## clean Cu(100) vs. SiOCH modelled as methylated a-SiO2 with 2.8 Si-CH3/nm² and 1.4 OH/nm², initial uptake of bis(ethylcyclopentadienyl)ruthenium with no inhibitor, precursor partial pressure 10 Pa
transition-state theory on rev-vdW-DF2//r2SCAN+rVV10 (no better than guessing on published processes) results
remark: this method missed its lab check on sticking probabilities; first steps on ideal surfaces, not a film's selectivity; one patch of a glass that a learned potential made; the limits are for a further step that takes 1 s or no time; the slab may have a lower form; this approach missed its lab check on selectivity; uptake on Cu(100) may be too high; uptake on SiOCH may be too high
lower limit of log10 of the uptake-rate ratio Cu(100)/SiOCH at 150 °C: 12.4
orders of magnitude by which uptake on Cu(100) is faster than on SiOCH at 150 °C, upper limit: 15.3

## W (110), bare, reaction C8H17S* → C8H17* + S* at a full inhibitor layer of 1-octanethiol (bound by OctSH → C8H17S* + ½ H2; 6.1 per nm²), simulation cell cross-section 1.48 nm²
transition-state theory on r2SCAN+rVV10 results
remark: this method missed its lab check on layers' densities and losses; the product can fall back, so it assumes a further step that takes 1 s; the products may lie far above their lowest places; with estimated vibrations
log10 of the net turnover frequency in s⁻¹ at 150 °C, neglecting competing reactions: -3.0
log10 of the net turnover frequency in s⁻¹ at 250 °C, neglecting competing reactions: -2.5
log10 of the net turnover frequency in s⁻¹ at 350 °C, neglecting competing reactions: -2.2
log10 of the net turnover frequency in s⁻¹ at 450 °C, neglecting competing reactions: -1.9

## amorphous MoO3 slab with a surface OH density of 4.1 per nm², modeling the native oxide on molybdenum, reaction Hf(NMe2)4 → Hf(NMe2)3* + NMe2* (Hf(NMe2)4 = tetrakis(dimethylamido)hafnium) at a full inhibitor layer of pyridine (bound by pyridine → C5H4N* + H*; 2.0 per nm²), lateral cell area 1.46 nm², under 10 Pa of gas
transition-state theory on r2SCAN+rVV10 results
remark: not checked against measurements; a structure isn't fully relaxed; a surface atom is drawn up, over an unknown barrier; from a constrained structure, not a true saddle; its electronic state is in doubt; one patch of a glass that a learned potential made; the product can fall back, so it assumes a further step that takes 1 s; with estimated vibrations
log10 of the net turnover frequency in s⁻¹ at 150 °C, neglecting competing reactions: 3.3
log10 of the net turnover frequency in s⁻¹ at 250 °C, neglecting competing reactions: -0.4
log10 of the net turnover frequency in s⁻¹ at 350 °C, neglecting competing reactions: -2.9

## TiN(111), with a full layer of O in the places of the next N, and H on one O in three, carrying the product of O-H* + Ru(EtCp)(NC4H4) → O-Ru(EtCp)* + pyrrole, reaction Ru(EtCp)* + H2 → RuH(EtCp)* + H* (with that H on an atom that held the fragment), lateral cell area 0.93 nm², under 10 Pa of gas
transition-state theory on rev-vdW-DF2//r2SCAN+rVV10 results
remark: not checked against measurements; the precursor's own reaction is doubtful
Arrhenius activation energy of the surface reaction starting from the adsorbed state at 250 °C: 0.67 eV
log10 of the first-order rate constant for reaction of the adsorbed species, in s⁻¹, at 250 °C: 4.9
common logarithm of the rate coefficient for the reverse process (per second) at 250 °C: 12.4
log10 of the forward rate per site in s⁻¹ at 250 °C, ignoring the reverse reaction: -2.8

## Mo (110), bare, reaction Hf(MeCp)2Me2 → Hf(MeCp)Me2* + MeCp* (Hf(MeCp)2Me2 = dimethylbis(methylcyclopentadienyl)hafnium), simulation cell cross-section 1.12 nm²
RPBE//r2SCAN+rVV10 results
remark: not checked against measurements
ΔE_r for forming the adsorbed products from the non-interacting reactants, with the surface annealed: -0.11 eV

## amorphous HfO2 surface with 6.7 OH groups per nm² after chemisorption of Mo(C6H6)2 as Mo(C6H6)* with elimination of C6H6, H2 adsorbed, simulation cell cross-section 1.19 nm²
r2SCAN+rVV10 results
remark: one patch of a glass that a learned potential made; the precursor's own reaction is doubtful; the reference surface relaxed to a lower form
change in surface dipole moment per simulation cell upon adsorption (positive when its positive end faces outward): 0.01 e Å
zero-point correction to the adsorption energy, ΔE_ZPE: 0.06 eV

## bare (010) surface plane of NiSi (Pnma indexing, shortest cell edge along b), reaction RuCp2 → C10H9Ru* + H* (by C-H scission; RuCp2 = bis(cyclopentadienyl)ruthenium), simulation cell cross-section 1.13 nm²
rev-vdW-DF2//r2SCAN+rVV10 results
remark: r2SCAN+rVV10 missed its lab check on barriers; a higher saddle may lie on the way; crowded by its periodic images; the adsorbed molecule has a nearly broken bond; the slab has a lower form
activation energy E_a referenced to the adsorbed state: 1.46 eV

## Cu (111), bare, reaction Ru(EtCp)2 → C14H17Ru* + H* (by C-H scission; Ru(EtCp)2 = bis(ethylcyclopentadienyl)ruthenium) at a full inhibitor layer of 1,2,4-triazole (bound by triazole → C2H2N3* + ½ H2; 5.4 per nm²), lateral cell area 1.48 nm², under 10 Pa of gas
transition-state theory on optB88-vdW//r2SCAN+rVV10 results
remark: not checked against measurements; a lower path may exist; the inhibitors move aside, over an unknown barrier; with estimated vibrations
Arrhenius activation energy of the surface reaction starting from the adsorbed state at 250 °C: 2.11 eV
log10 of the first-order rate constant for reaction of the adsorbed species, in s⁻¹, at 250 °C: -6.5
common logarithm of the rate coefficient for the reverse process (per second) at 250 °C: 6.1
log10 of the reactive sticking coefficient at 250 °C: -15.3

## Ge(100)-(2×1), with one H on each dimer atom, reaction Ge-H* + SiHCl3 → Ge-SiHCl2* + HCl, 1.28 nm² cell
ωB97M-V//r2SCAN+rVV10 results
remark: not checked against measurements
reaction energy from the separated reactants to the adsorbed products: 0.14 eV
E(separated products) − E(separated reactants): 0.39 eV
product desorption energy: 0.24 eV

## bare WC(0001), ending in W, reaction HfCl4 → HfCl3* + Cl* at a full inhibitor layer of (dimethylamino)trimethylsilane (bound by SiMe3(NMe2) → SiC4H12N* + CH3*; 1.1 per nm²), 0.88 nm² cell, gas at 10 Pa
transition-state theory on rev-vdW-DF2//r2SCAN+rVV10 results
remark: not checked against measurements; the product can fall back, so it assumes a further step that takes 1 s; with estimated vibrations
log10 of the net turnover frequency in s⁻¹ at 150 °C, neglecting competing reactions: -0.7
log10 of the net turnover frequency in s⁻¹ at 250 °C, neglecting competing reactions: -0.6
log10 of the net turnover frequency in s⁻¹ at 350 °C, neglecting competing reactions: -0.8

## Si(100)-(2×1), with one Cl on each dimer atom, tricarbonyl(trimethylenemethane)ruthenium adsorbed, 1.18 nm² cell
rev-vdW-DF2//r2SCAN+rVV10 results
remark: not checked against measurements
non-dissociative adsorption energy (negative if bound): -0.32 eV

## Ru(0001) surface covered by a quarter monolayer of oxygen on hcp sites in a (2×2) pattern, reaction HfCl4 → HfCl3* + Cl* at a full inhibitor layer of aniline (bound by aniline → C6H6N* + ½ H2; 4.0 per nm²), less one molecule per cell,, lateral cell area 1.76 nm², under 10 Pa of gas
transition-state theory on rev-vdW-DF2//r2SCAN+rVV10 results
remark: not checked against measurements; from a constrained structure, not a true saddle; with estimated vibrations
log10 of the net turnover frequency in s⁻¹ at 150 °C, neglecting competing reactions: 4.1
log10 of the net turnover frequency in s⁻¹ at 250 °C, neglecting competing reactions: 3.9
log10 of the net turnover frequency in s⁻¹ at 350 °C, neglecting competing reactions: 3.4

## wurtzite CoO(0001) with 5.7 bridging OH per nm² (a model of cobalt's native oxide), reaction HfCl4 → HfCl3* + Cl* at a full inhibitor layer of (dimethylamino)trimethylsilane (bound by SiMe3(NMe2) + H* → SiC3H9* + C2H7N; 2.8 per nm²), 1.40 nm² cell
rev-vdW-DF2//r2SCAN+rVV10 results
remark: not checked against measurements; a product has no bond to the surface, and might desorb; a surface atom is drawn up, over an unknown barrier; this method nearly closes the oxide's gap
reaction energy from the separated reactants to the adsorbed products: -0.23 eV

## a-Al2O3 with a surface OH coverage of 7.2 per nm², diethylzinc adsorbed on a full inhibitor layer of (dimethylamino)trimethylsilane (bound by SiMe3(NMe2) + H* → SiC3H9* + C2H7N; 2.7 per nm²), less one molecule per cell,, lateral cell area 1.11 nm², under 10 Pa of gas
transition-state theory on HSE06-D3(BJ)//r2SCAN+rVV10 results
remark: not checked against measurements; one patch of a glass that a learned potential made; the slab has a lower form; with estimated vibrations
log10 of the fractional coverage of physisorbed or chemisorbed intact molecules in equilibrium with the gas at 250 °C, not counting reactions: -2.4

## bare cubic TaN(100), distorted, reaction Hf(NMe2)4 → C8H23HfN4* + H* (by C-H scission, with the H going to the surface's N; Hf(NMe2)4 = tetrakis(dimethylamido)hafnium), lateral cell area 1.54 nm², under 10 Pa of gas
transition-state theory on rev-vdW-DF2//r2SCAN+rVV10 results
remark: this method missed its lab check on sticking probabilities; a structure isn't fully relaxed; includes a rearrangement of the surface; its electronic state is in doubt; the ideal slab's distortion is peculiar to this cell; with estimated vibrations
log10 of the first-order rate constant for reaction of the adsorbed species, in s⁻¹, at 250 °C: 0.6

## amorphous SiO2 with 4.1 OH per nm², reaction O-H* + Ru(EtCp)2 → O-Ru(EtCp)* + EtCpH (Ru(EtCp)2 = bis(ethylcyclopentadienyl)ruthenium) at a full inhibitor layer of (dimethylamino)dimethyl(3,3,3-trifluoropropyl)silane (bound by SiMe2(C2H4CF3)(NMe2) + H* → SiC5H10F3* + C2H7N; 2.1 per nm²), 1.45 nm² cell
r2SCAN+rVV10 results
remark: not checked against measurements; one patch of a glass that a learned potential made; the slab has a lower form
reaction energy from the separated reactants to the adsorbed products: 1.27 eV

## disordered RuO2 layer on Ru(0001), with 3.8 OH per nm² (a model of ruthenium's native oxide), pentakis(dimethylamido)tantalum adsorbed, 1.57 nm² cell
transition-state theory on optB88-vdW//r2SCAN+rVV10 results
remark: not checked against measurements; its electronic state is in doubt; one patch of a glass that a learned potential made
Arrhenius desorption activation energy of the intact molecule at 250 °C: 2.33 eV
common logarithm of k_des in s⁻¹ for the molecularly adsorbed species leaving intact at 150 °C: -6.4
common logarithm of k_des in s⁻¹ for the molecularly adsorbed species leaving intact at 250 °C: -1.1
common logarithm of k_des in s⁻¹ for the molecularly adsorbed species leaving intact at 350 °C: 2.5
common logarithm of k_des in s⁻¹ for the molecularly adsorbed species leaving intact at 450 °C: 5.1

## clean Si(100)-p(2×2) with buckled dimers vs. amorphous Al2O3 with 7.2 OH/nm², initial uptake of SiH4 with no inhibitor, precursor partial pressure 10 Pa
transition-state theory on rev-vdW-DF2//r2SCAN+rVV10 (no better than guessing on published processes) results
remark: this method missed its lab check on sticking probabilities; first steps on ideal surfaces, not a film's selectivity; one patch of a glass that a learned potential made; the limits are for a further step that takes 1 s or no time; the slab has a lower form; this approach missed its lab check on selectivity; uptake on Al2O3 is rough
lower bound on log10 of the ratio of the uptake rate on bare Si to that on Al2O3 at 600 °C: 1.4

## Rh (111), bare, reaction Ru(EtCp)2 → C14H17Ru* + H* (by C-H scission; Ru(EtCp)2 = bis(ethylcyclopentadienyl)ruthenium) at a full inhibitor layer of aniline (bound by aniline → C6H6N* + ½ H2; 3.0 per nm²), less one molecule per cell,, lateral cell area 0.99 nm², under 10 Pa of gas
transition-state theory on r2SCAN+rVV10 results
remark: not checked against measurements; assumes that the H is carried off; r2SCAN+rVV10's magnetism here may be an artefact; with estimated vibrations
log10 of the net turnover frequency in s⁻¹ at 150 °C, neglecting competing reactions: 4.2
log10 of the net turnover frequency in s⁻¹ at 250 °C, neglecting competing reactions: 4.1
log10 of the net turnover frequency in s⁻¹ at 350 °C, neglecting competing reactions: 4.1

## hydroxylated monoclinic ZrO2(-111), with 4.5 bridging OH per nm², carrying the product of O-H* + MoCp2H2 → O-MoH2(C5H5)* + CpH, reaction MoH2(C5H5)* + H2 → MoH3* + CpH, lateral cell area 1.33 nm², under 10 Pa of gas
transition-state theory on HSE06-D3(BJ)//r2SCAN+rVV10 results
remark: not checked against measurements; its electronic state is in doubt; the saddle covers only part of the step
log10 of the net turnover frequency in s⁻¹ at 150 °C, neglecting competing reactions: -12.8
log10 of the net turnover frequency in s⁻¹ at 250 °C, neglecting competing reactions: -9.0
log10 of the net turnover frequency in s⁻¹ at 350 °C, neglecting competing reactions: -6.4
log10 of the net turnover frequency in s⁻¹ at 450 °C, neglecting competing reactions: -4.5

## a-Si2N2O with mixed termination (1.7 NH2 + 3.4 OH + 3.4 NH per nm²), reaction Mo(PhEt)2 → Mo(PhEt)* + PhEt (Mo(PhEt)2 = bis(ethylbenzene)molybdenum), simulation cell cross-section 1.18 nm²
rev-vdW-DF2//r2SCAN+rVV10 results
remark: r2SCAN+rVV10 missed its lab check on barriers; a lower path may exist; a spin crossing wasn't calculated; a structure isn't fully relaxed; crowded by its periodic images; its edge-sharing tetrahedra may be unusually reactive; one patch of a glass that a learned potential made; the products lie above the transition state; the saddle may be that of another motion; the slab has a lower form
activation energy E_a referenced to the adsorbed state: 2.95 eV
E_TS − E(separated reactants): 2.14 eV

## amorphous Si3N4 with 4.3×10¹⁴ cm⁻² NH2 and 4.3×10¹⁴ cm⁻² NH, Mo(C6H6)2 adsorbed on a full inhibitor layer of acetylacetone (enol) (bound by Hacac + NH2* → C5H7O2* + NH3; 3.4 per nm²), less one molecule per cell,, simulation cell cross-section 1.16 nm²
transition-state theory on r2SCAN+rVV10 results
remark: not checked against measurements; a structure isn't fully relaxed; one patch of a glass that a learned potential made; the slab has a lower form; with estimated vibrations
Arrhenius desorption activation energy of the intact molecule at 250 °C: 0.58 eV
log10 of the pre-exponential factor for molecular desorption in s⁻¹ at 250 °C: 16.4
common logarithm of k_des in s⁻¹ for the molecularly adsorbed species leaving intact at 150 °C: 9.5
common logarithm of k_des in s⁻¹ for the molecularly adsorbed species leaving intact at 250 °C: 10.9
common logarithm of k_des in s⁻¹ for the molecularly adsorbed species leaving intact at 350 °C: 11.8

## bare (001) face of TiSi2 in the C54 structure (Strukturbericht notation), reaction C3H9Si* → CH3* + C2H6Si* at a full inhibitor layer of (dimethylamino)trimethylsilane (bound by SiMe3(NMe2) → SiC3H9* + C2H6N*; 1.3 per nm²), simulation cell cross-section 1.57 nm²
optB88-vdW//r2SCAN+rVV10 results
remark: r2SCAN+rVV10 missed its lab check on layers' densities and losses; the products may lie far above their lowest places; the slab has a lower form
energy change of reaction, with the products still adsorbed: 0.56 eV

## bare Co(0001), tetrakis(ethylmethylamido)hafnium adsorbed, 1.47 nm² cell
optB88-vdW//r2SCAN+rVV10 results
remark: not checked against measurements
non-dissociative adsorption energy (negative if bound): -2.28 eV